Calculations on orthorhombic CuMg₂Ca₂Se₅ in Imm2, No. 44 with r2SCAN yield a mass per unit volume of 4.386 g/cc, a ⟨dNN⟩ of 2.723 Å, a lattice constant a of 3.949 Å, a length of lattice vector b of 5.658 Å, a c lattice constant of 19.89 Å and a mean bond length at the Mg site for 6-fold coordination of 2.794 Å.

With r2SCAN, we obtain for NbTaMo7 in Fmm2 a mass per unit volume of 10.84 g/cc, a ⟨dNN⟩ of 2.711 Å, a lattice constant a of 3.179 Å, a length of lattice vector b of 13.47 Å, a c lattice constant of 13.53 Å and a mean bond length at the Mo site for 8-fold coordination of 2.749 Å.

With HSE06, we obtain for triclinic ordered Li₀.₅Na₀.₅PbBr₀.₅Cl₂.₅ in P1, No. 1 a mass per unit volume of 4.141 g/cc, a ⟨dNN⟩ of 2.687 Å, a lattice constant a of 7.120 Å, a length of lattice vector b of 7.200 Å, a c lattice constant of 7.522 Å and a mean bond length at the Cl site for 4-fold coordination of 2.825 Å.

With r2SCAN, we obtain for cubic Pd₆Mg₂B in Fm3̄m, No. 225 a mass per unit volume of 8.854 g/cc, a ⟨dNN⟩ of 2.241 Å, a lattice constant a of 8.060 Å and an avg. NN distance (Pd) of 2.067 Å.

With r2SCAN, we obtain for tetragonal Ir₂NiCo in P4/mmm, No. 123 a mass per unit volume of 16.32 g/cc, a ⟨dNN⟩ of 2.601 Å, a mean bond length at the Ir site for 12-fold coordination of 2.625 Å and a mean bond length at the Ni site for 12-fold coordination of 2.625 Å.

With r2SCAN, we obtain for orthorhombic Sn₆IrCu₂Rh₃Ba₃ in F222, No. 22 a mass per unit volume of 7.943 g/cc, a ⟨dNN⟩ of 2.793 Å, a lattice constant a of 6.433 Å, a length of lattice vector b of 11.50 Å, a c lattice constant of 19.81 Å and a mean bond length at the Ir site for 4-fold coordination of 2.643 Å.

Calculations on Al3GaAs4 in P-43m with r2SCAN yield a mass per unit volume of 4.093 g/cc, a ⟨dNN⟩ of 2.456 Å, a lattice constant a of 5.674 Å and a mean bond length at the As site for 4-fold coordination of 2.457 Å.

Calculations on monoclinic ZrCl₂Br₂ in P2/c, No. 13 with r²SCAN+D3(BJ) yield a mass per unit volume of 3.521 g/cc, a ⟨dNN⟩ of 2.484 Å, a lattice constant a of 6.320 Å, a length of lattice vector b of 7.958 Å, a c lattice constant of 6.218 Å and a conventional unit-cell parameter β of 103.8 °.

Calculations on YAl5N6 in P2/m with PBEsol yield a mass per unit volume of 4.548 g/cc, a ⟨dNN⟩ of 2.037 Å, a lattice constant a of 5.167 Å, a length of lattice vector b of 2.980 Å, a c lattice constant of 7.300 Å and a conventional unit-cell parameter β of 90.15 °.

Calculations on La7YHf6 in Amm2 with r2SCAN yield a mass per unit volume of 8.523 g/cc, a ⟨dNN⟩ of 3.257 Å, a lattice constant a of 4.712 Å, a length of lattice vector b of 4.711 Å, a c lattice constant of 37.43 Å and a mean bond length at the Y site for 12-fold coordination of 3.540 Å.